Compound & Space group & Functional & Result \\
\hline
CuFe2(AsO4)2(OH)2 & P-1 & r²SCAN+U & electron DOS effective mass 18 m_e; electron effective density of states (Nc) at room temperature 1.9e+21 cm⁻³; energy separation to the next conduction band of the same spin 0.37 eV; valence-band hole effective mass 24 m_e; effective hole mass for density of states calculations 15 m_e; effective density of states for holes at room temperature 1.5e+21 cm⁻³ \\
Sc6GaBi2 & P-62m & r2SCAN meta-GGA & scandium 3d density of states at the Fermi energy per eV per scandium atom 0.80; gallium 4s density of states at the Fermi energy per eV per gallium atom 0.031; gallium 4p density of states at the Fermi energy per eV per gallium atom 0.13; bismuth 6s density of states at the Fermi energy per eV per bismuth atom 0.002; bismuth 6p density of states at the Fermi energy per eV per bismuth atom 0.053 \\
Sr2Au4InAl3 & P-4m2 & r2SCAN meta-GGA & CIE 1976 lightness 88; CIE 1976 a* coordinate -5; CIELAB b* 4; chroma C* 6 \\
Ge2 Li7 & Cmmm, orthorhombic & r2SCAN meta-GGA & CIE 1976 lightness 77; CIE 1976 a* coordinate -4; CIELAB b* 4; chroma C* 6 \\
Cl6 Rb2 Sn1 & Fm-3m, cubic & r²SCAN+rVV10 & average Bader charge of Rb 0.88 e; average Bader charge of Sn 2.13 e; average Bader charge of Cl -0.65 e \\
O8 Rh1 Sr1 V2 & P-3m1, trigonal & r2SCAN meta-GGA & ħω_p 1.00 eV; rms band velocity at the Fermi level 1.15 ×10⁵ m/s; product of resistivity and mean free path 85.4 ×10⁻¹⁶ Ω m²; lowest plasma frequency ω_p 0.39 eV; maximum plasma energy ħω_p 1.19 eV; resistivity × MFP along the best axis 61.2 ×10⁻¹⁶ Ω m² \\
O6 Ra2 Th1 Ti1 & Fm-3m, cubic & r2SCAN meta-GGA & highest pure quadrupole resonance frequency of oxygen 0.064 MHz \\
Au3 Pd3 Zr2 & R32, rhombohedral & r2SCAN meta-GGA & interband imaginary permittivity ε″ at 0.5 eV 12; interband imaginary permittivity ε″ at 0.75 eV 3.8; interband imaginary permittivity ε″ at 1 eV 2.2; interband imaginary permittivity ε″ at 1.25 eV 4.7; interband imaginary permittivity ε″ at 1.5 eV 13; interband imaginary permittivity ε″ at 2 eV 30 \\